DFT results

lanthanum titanium trioxide in R$\bar{3}$c, no. 167 / r2SCAN+U / theoretical density: 6.22 g/cm³ / signed distance to the hull of all other phases (positive above): 11 meV/atom
Mn$_{3}$CoIr$_{4}$ in P6$_{3}$/mmc, no. 194 / r2SCAN meta-GGA / maximum local magnetic moment: 3.56 Bohr magnetons / spontaneous magnetization: 0.00 T / Fermi-level spin polarization magnitude: 0.00 % / energetic preference for ferromagnetism over the lowest-lying alternative ordering: -263 meV per magnetic atom